First-principles data

| Crystal | Symmetry | Case | Theory | Remark | Result |
|---|---|---|---|---|---|
| alpha-quartz SiO2 | #154 | boron–vacancy defect pair (B_Si–V_O), charge 0, spin 1/2, about C1 symmetry, nucleus: O with 1 B at 1.36 Å and 1 Si at 1.61 Å, 3.95 Å from the atom with the most spin | r²SCAN on HSE06 geometries | in a test radical the isotropic part was over 25% off the all-electron value | ¹⁷O isotropic hyperfine coupling constant -4.60 MHz; ¹⁷O dipolar hyperfine coupling T (A∥ = a_iso + 2T) -1.24 MHz |
| ferroelectric orthorhombic HfO2 | - | hafnium–oxygen divacancy (V_Hf–V_O), charge -3, spin 1/2, on the O site with 3 Hf at a mean 2.10 Å, about C1 symmetry, nucleus: O with 4 Hf at 2.07 to 2.25 Å, 5.41 Å from the atom with the most spin | HSE06 hybrid DFT | the electron may be partly the host's own | ¹⁷O isotropic hyperfine coupling constant -15.9 MHz; ¹⁷O dipolar hyperfine coupling T (A∥ = a_iso + 2T) -1.95 MHz; electric quadrupole interaction constant eQV_zz/h of O-17 -1.27 MHz; asymmetry of the EFG tensor 0.56; local spin population from Voronoi analysis 0.014 electrons; integrated s spin density inside the atomic PAW sphere 0.002 electrons |
| α-Al2O3 | #167 | zirconium dopant on an aluminum site, charge -1, spin 1, about C3 symmetry, nucleus: O with 3 Al at 1.81 to 1.97 Å and 1 Zr at 2.23 Å, 2.23 Å from the atom with the most spin, mean of 3 alike | DD-PBE0 on HSE06 geometries | - | ¹⁷O isotropic hyperfine coupling constant -1.75 MHz; ¹⁷O dipolar hyperfine coupling T (A∥ = a_iso + 2T) -1.04 MHz; electric quadrupole interaction constant eQV_zz/h of O-17 2.89 MHz; local spin population from Voronoi analysis 0.048 electrons |